With HSE06, we obtain for BaAg2SeTe [P3m1] a volume of 29.2 Å³/atom.

Calculations on SrTiV2O8 [P-3m1] with PBEsol yield a volume of 14.4 Å³/atom.

Calculations on monoclinic ZnSn₂PbSe₂S₂ [Cm] with LDA yield a volume of 24.8 Å³/atom.

With r2SCAN, we obtain for Au2HgGeS2Se2 [C2] a volume of 26.5 Å³/atom.